DFT results

- zinc-blende ZnSe in F$\bar{4}$3m, pair made of lithium on the zinc site and interstitial hydrogen, charge 0, atom: Se with 1 H at 1.47 Å and 3 Zn at 2.52 Å, 1.5 Å from the defect: HSE06 ΔSCF on r2SCAN geometries (remark: such values missed their lab check, which had only other elements) core-level Se 3d binding-energy shift (relative to the perfect crystal) 1.12 eV